Calculated properties

r2SCAN gives trigonal Zr2N2Te in P-3m1 a ⟨γ⟩_Wulff of 0.76 J/m^2, a Wulff area fraction of the main facet family of 57 %, a particle flatness (Wulff model) of 1.17, a particle elongation (Gibbs–Wulff construction) of 1, a sphericity (Wulff construction) of 0.88 and a formation energy at a particle size of 5 nm of -1.538 eV atom⁻¹. r2SCAN+rVV10 gives orthorhombic CaPr2Sc2O7 in Cmc21 an E_f of -3.68 eV atom⁻¹.